r²SCAN with HSE06 band edges predicts that V_Te in marcasite-type OsTe2 (in the growth that favours it most) (remark: further charges may be stable) has a defect formation energy at the valence band maximum (q = 0) of 4.66 eV, a defect formation energy at the valence band maximum (q = -1) of 4.68 eV and a defect formation energy at the valence band maximum (q = -2) of 5.64 eV.